{"compound": "Nb₂Cr", "space_group": "I4/mcm", "method": "MACE-MPA-0 (machine-learned potential)", "frequency of the lowest Γ-point optical mode (negative values denote imaginary frequencies) [1/cm]": 12.63}
{"compound": "ZrTiNi₂Ge₄", "space_group": "P4mm", "method": "hybrid DFT (HSE06)", "frequency of the lowest Γ-point optical mode (negative values denote imaginary frequencies) [1/cm]": 94.37}
{"compound": "SrSbAsO₆", "space_group": "P312", "method": "PET-OMAD-S+D3(BJ) (machine-learned potential)", "frequency of the lowest Γ-point optical mode (negative values denote imaginary frequencies) [1/cm]": 132.1, "lattice thermal conductivity (κxx + κyy + κzz)/3 at 300 K [W m⁻¹ K⁻¹]": 8.397, "κL perpendicular to c at 300 K [W m⁻¹ K⁻¹]": 10.31, "c-axis lattice thermal conductivity at 300 K [W m⁻¹ K⁻¹]": 4.576, "κl,avg (300 K, no isotope scattering) [W m⁻¹ K⁻¹]": 8.431}
{"compound": "spinel nickel germanate", "system": "at 12 GPa", "method": "DFT-PBEsol", "frequency of the lowest Γ-point optical mode (negative values denote imaginary frequencies) [1/cm]": 168.2}
{"compound": "Ac4N2Se3", "space_group": "C2/m", "system": "on the lattice of Ac4N2S3", "method": "DFT-PBEsol", "frequency of the lowest Γ-point optical mode (negative values denote imaginary frequencies) [1/cm]": 54.37}
{"compound": "GeSi9", "space_group": "Imm2", "method": "DFT-PBEsol", "frequency of the lowest Γ-point optical mode (negative values denote imaginary frequencies) [1/cm]": 99.05, "lattice thermal conductivity (κxx + κyy + κzz)/3 at 300 K [W m⁻¹ K⁻¹]": 49.51, "κl,avg (300 K, no isotope scattering) [W m⁻¹ K⁻¹]": 53.15, "experiment": "Si0.9Ge0.1 (alloy, Fd-3m): thermal conductivity = 10 W/(m K) (323 K, approximate value, thin film)"}
{"compound": "Ruddlesden-Popper Sr₃Fe₂O₆", "space_group": "I4/mmm", "system": "+3% shear strain between [001] and [110]", "method": "DFT-PBEsol", "remark": "not the ground state", "frequency of the lowest Γ-point optical mode (negative values denote imaginary frequencies) [1/cm]": 87.86}
{"compound": "RhPdO₂", "space_group": "R-3m", "system": "-3% uniaxial strain along [11-20], other dimensions held", "method": "DFT (r2SCAN)", "frequency of the lowest Γ-point optical mode (negative values denote imaginary frequencies) [1/cm]": 143.2}
{"compound": "Sc₃ZnGa₂", "space_group": "P4/mmm", "method": "PET-OMAD-S (machine-learned potential)", "frequency of the lowest Γ-point optical mode (negative values denote imaginary frequencies) [1/cm]": 109.3}
{"compound": "Ga2At3", "space_group": "I41/amd", "method": "DFT (LDA)", "frequency of the lowest Γ-point optical mode (negative values denote imaginary frequencies) [1/cm]": -35.89}
{"compound": "BaMg₂H₆", "space_group": "P4/mmm", "method": "hybrid DFT (HSE06)", "frequency of the lowest Γ-point optical mode (negative values denote imaginary frequencies) [1/cm]": 151.6}
{"compound": "L12 TiAl3", "space_group": "Pm-3m", "system": "+1% uniaxial strain along [110]", "method": "DFT (r2SCAN)", "frequency of the lowest Γ-point optical mode (negative values denote imaginary frequencies) [1/cm]": 266.7}
{"compound": "Bi₂S₂Te", "space_group": "C2/m", "system": "+0.75% uniaxial strain along [100]", "method": "r²SCAN+D3(BJ)", "frequency of the lowest Γ-point optical mode (negative values denote imaginary frequencies) [1/cm]": 44.04}
{"compound": "Ba₃NiO₄", "space_group": "R-3c", "system": "+2.4% uniaxial strain along [11-20]", "method": "DFT (r2SCAN)", "frequency of the lowest Γ-point optical mode (negative values denote imaginary frequencies) [1/cm]": -458.7}
{"compound": "Zr₃TaC", "space_group": "Pm-3m", "system": "on the lattice of Ti3TaC", "method": "DFT (r2SCAN)", "frequency of the lowest Γ-point optical mode (negative values denote imaginary frequencies) [1/cm]": 178.2}
{"compound": "Ba₂Bi₂O₂Te₃", "space_group": "C2/m", "method": "DFT-PBEsol", "frequency of the lowest Γ-point optical mode (negative values denote imaginary frequencies) [1/cm]": 48.14}
{"compound": "Hg2Zn5S4Se3", "space_group": "R3m", "method": "DFT-PBEsol", "frequency of the lowest Γ-point optical mode (negative values denote imaginary frequencies) [1/cm]": 19.67}
{"compound": "FeRh₂In", "space_group": "P4/mmm", "method": "DFT (r2SCAN)", "frequency of the lowest Γ-point optical mode (negative values denote imaginary frequencies) [1/cm]": 133.2}
{"compound": "Lu2S2Se", "space_group": "Immm", "method": "hybrid DFT (HSE06)", "frequency of the lowest Γ-point optical mode (negative values denote imaginary frequencies) [1/cm]": 60.20}
{"compound": "TaPt₂", "space_group": "Immm", "system": "at 12 GPa", "method": "DFT-PBEsol", "frequency of the lowest Γ-point optical mode (negative values denote imaginary frequencies) [1/cm]": 119.3}
{"compound": "hafnium ditelluride", "space_group": "P-3m1", "system": "at 1 GPa", "method": "rVV10", "frequency of the lowest Γ-point optical mode (negative values denote imaginary frequencies) [1/cm]": 89.05}
{"compound": "MgBiS₂I", "space_group": "C2/m", "method": "hybrid DFT (HSE06)", "frequency of the lowest Γ-point optical mode (negative values denote imaginary frequencies) [1/cm]": 30.31}
{"compound": "ordered Ga₀.₅Al₀.₅P", "space_group": "P-4m2", "method": "DFT (r2SCAN)", "frequency of the lowest Γ-point optical mode (negative values denote imaginary frequencies) [1/cm]": 133.8, "lattice thermal conductivity (κxx + κyy + κzz)/3 at 300 K [W m⁻¹ K⁻¹]": 53.50, "κL perpendicular to c at 300 K [W m⁻¹ K⁻¹]": 57.10, "c-axis lattice thermal conductivity at 300 K [W m⁻¹ K⁻¹]": 46.29, "κl,avg (300 K, no isotope scattering) [W m⁻¹ K⁻¹]": 55.12}
{"compound": "Pt₃Pd", "space_group": "I4/mmm", "system": "-1.5% biaxial strain in the (001) plane", "method": "PET-OMAD-S (machine-learned potential)", "frequency of the lowest Γ-point optical mode (negative values denote imaginary frequencies) [1/cm]": 102.2}
{"compound": "ordered GeS₀.₇₅Te₀.₂₅", "space_group": "R3m", "method": "DFT-PBEsol", "frequency of the lowest Γ-point optical mode (negative values denote imaginary frequencies) [1/cm]": 43.82}
{"compound": "Te", "space_group": "P3121", "system": "-1% uniaxial strain along [0001]", "method": "DFT-PBEsol", "remark": "doubtful: it relaxed to a cell whose proportions differ from the given one's by over 8%", "frequency of the lowest Γ-point optical mode (negative values denote imaginary frequencies) [1/cm]": 82.37}
{"compound": "BeZn₃S₄", "space_group": "P-43m", "method": "DFT-PBEsol", "frequency of the lowest Γ-point optical mode (negative values denote imaginary frequencies) [1/cm]": 97.05, "orientationally averaged electronic relative permittivity εr,∞": 5.888, "long-wavelength refractive index n∞ averaged over polarisation directions": 2.426, "refractive index difference ne − no": 0.000}
{"compound": "Mg8Cu2AlZn", "space_group": "P422", "system": "-1% uniaxial strain along [001]", "method": "DFT (r2SCAN)", "frequency of the lowest Γ-point optical mode (negative values denote imaginary frequencies) [1/cm]": 101.7}
{"compound": "MgScGa₆", "space_group": "P4/mmm", "method": "DFT-PBEsol", "frequency of the lowest Γ-point optical mode (negative values denote imaginary frequencies) [1/cm]": 68.55, "phonon resistivity ρph perpendicular to c at T = 300 K [μΩ cm]": 15.04, "phonon-limited electrical resistivity ρc at 300 K [μΩ cm]": 16.00, "dimensionless electron–phonon coupling λel-ph": 0.686, "conduction-electron mean free path at 300 K [nm]": 6.150}
{"compound": "silicon carbide", "space_group": "P4₂/mnm", "method": "hybrid DFT (HSE06)", "frequency of the lowest Γ-point optical mode (negative values denote imaginary frequencies) [1/cm]": 154.2}
{"compound": "Ba₂SrCaS₄", "space_group": "P2/m", "method": "PET-OMAD-S (machine-learned potential)", "frequency of the lowest Γ-point optical mode (negative values denote imaginary frequencies) [1/cm]": 66.53}
{"compound": "zinc selenide", "system": "+1.5% uniaxial strain along [110]", "method": "LDA+U", "frequency of the lowest Γ-point optical mode (negative values denote imaginary frequencies) [1/cm]": 216.5, "orientationally averaged electronic relative permittivity εr,∞": 6.985, "long-wavelength refractive index n∞ averaged over polarisation directions": 2.643, "experiment": "unstrained ZnSe (F-43m): refractive index = 2.4 (mean value); unstrained ZnSe (cubic, F-43m): electronic permittivity = 5.9"}